- rock-salt ScS [Fm-3m], (110) surface, 7.3 Å film: PBEsol γ_surf 1.1 J m-2
- tsumoite (bismuth monotelluride): HSE03 (remark: doubtful: the step to a band edge, which was taken from another method's bands, may not hold here) calculated E_LUMO − E_HOMO 0.000 eV
- ZnTeO4 [Pnma, #62], (100) face, 9.7 Å film: PBE average distance from each atom to its closest neighbor 1.907 Å, slab thickness between the outermost nuclei 8.378 Å, minimum nearest-neighbour distance 1.857 Å
- willemite-II trisilicon tetranitride, Ga replacing Si, 1 in 12: PBE (remark: doubtful) total magnetization of the cell 1 Bohr magnetons